Computed values

[B3LYP-D4/C-PCM] first transition state in the aqueous cleavage of the Si-C bond of Si(OH)2-CH2 in the ring Si(OH)2CH2(SiH2CH2) (a cluster model of SiC or SiCO) by OH⁻, 3 further explicit waters, etchant at 1 mol/L, associative path; at this point: Si-O forms: Si–C distance to the leaving group = 1.897 Å, magnitude of the unstable-mode frequency = 169 1/cm, Si-O distance (forming bond) = 2.328 Å, forming bond–leaving group bond angle = 87 °
[B3LYP-D4/C-PCM] first transition state in the aqueous cleavage of the Si-C bond of SiF3-C6H5 (a cluster model of a low-k film, as made or after a plasma) by acid hydrolysis with H3O⁺, 3 further explicit waters, etchant at 1 mol/L, associative path; at this point: Si-O forms: Si–C distance to the leaving group = 1.840 Å, magnitude of the unstable-mode frequency = 114 1/cm, Si-O distance (forming bond) = 2.308 Å, forming bond–leaving group bond angle = 88 °
[ωB97X-D3(BJ)] transition state of the gas-phase reaction HfCpCl3 + Si(OCH3)(OSiH3)3 → Hf(CH3O)Cl3 + Si(OSiH3)3(cyclo[CHCHCHCHCH]), singlet path; second reactant: a molecular model of a methoxy group; surface modeled: silica (remark: another of the model's groups binds in the highest saddle, which may lie too low): Si-C distance (forming bond) = 2.70 Å, Mayer bond order (MBO) of the Si–C bond being formed = 0.21
[ωB97X-D3(BJ)] transition state of the gas-phase reaction CoCp2 + SiF(OSiH3)3 → CoCpF + Si(OSiH3)3(cyclo[CHCHCHCHCH]), quartet path; second reactant: a molecular model of a fluoride; surface modeled: silica: Si-C distance (forming bond) = 1.99 Å, Mayer bond order (MBO) of the Si–C bond being formed = 0.81
[ωB97X-D3(BJ)] gas-phase protonolysis TS for SiCl(CH3)3 + PH3 → CH3SiCl(CH3)PH2 + CH4, S = 0 pathway: breaking Si–C bond length = 2.15 Å, MBO of the breaking Si–C bond = 0.60, breaking H–P bond length = 1.94 Å, MBO of the breaking H–P bond = 0.31, Si-P distance (forming bond) = 2.58 Å, Mayer bond order (MBO) of the Si–P bond being formed = 0.59
[B3LYP-D4/C-PCM] third transition state in the aqueous cleavage of the Si-C bond of Si(OH)2F-CH2SiH3 (a cluster model of SiC or SiCO) by NH2O⁻, 3 further explicit waters, etchant at 1 mol/L, associative path; at this point: Si-C breaks and H transfer: Si–C distance to the leaving group = 2.543 Å, magnitude of the unstable-mode frequency = 520 1/cm
[B3LYP-D4/C-PCM] the second transition state in the aqueous cleavage of the Si-C bond of Si(CH3)(OH)2-CH3 (a cluster model of a low-k organosilicate) by OH⁻, 3 further explicit waters, etchant at 1 mol/L, associative path; at this point: Si-C breaks and H transfer: Si–C distance to the leaving group = 2.693 Å, magnitude of the unstable-mode frequency = 350 1/cm
[ωB97X-D3(BJ)] transition state of the gas-phase ligand exchange Mo(CH2CHCH2)4 + SiH3N(CH3)2 → Mo(CH2CHCH2)3(N(CH3)2) + SiH3CH2CHCH2, S = 0 pathway: Si-C distance (forming bond) = 2.23 Å, Mayer bond order (MBO) of the Si–C bond being formed = 0.56
[ωB97X-D3(BJ)] the transition state of the gas-phase silylation Al(CH3)3 + Si2Cl6 → Al(SiCl3)(CH3)2 + SiCl3CH3, singlet path: Si-C distance (forming bond) = 2.26 Å, Mayer bond order (MBO) of the Si–C bond being formed = 0.52
[ωB97X-D3(BJ)] gas-phase conversion of SiCl(CH3)(OH)2 to SiCl(OH)3 via protonolysis by H2O with release of CH4: reacting Si-C bond length in reactant 1 = 1.84 Å, Mayer bond order (MBO) of the reactive Si–C bond in the first reactant = 1.17, net charge on the Si atom in reactant 1 by Hirshfeld partitioning = 0.48 e, reacting H-O bond distance in reactant 2 = 0.96 Å, MBO(H–O) for the reacting bond in the second reactant = 1.00
[ωB97X-D3(BJ)] gas-phase protolysis SiH(CH3)2(N(CH3)2) + H2 → SiH2(CH3)(N(CH3)2) + CH4: reacting Si-C bond length in reactant 1 = 1.87 Å, Mayer bond order (MBO) of the reactive Si–C bond in the first reactant = 1.12, net charge on the Si atom in reactant 1 by Hirshfeld partitioning = 0.39 e, second-reactant H-H bond length for the bond that reacts = 0.76 Å, H–H Mayer BO (reacting bond of reactant 2) = 1.00
[ωB97X-D3(BJ)] gas-phase protonolysis TS for SiHCl(CH3)2 + H2 → SiH2ClCH3 + CH4, S = 0 pathway: breaking Si–C bond length = 2.16 Å, MBO of the breaking Si–C bond = 0.59, length of the breaking H–H bond = 1.19 Å, Mayer bond index of the cleaving H–H bond = 0.29, Si-H distance (forming bond) = 1.68 Å, Mayer bond order (MBO) of the Si–H bond being formed = 0.55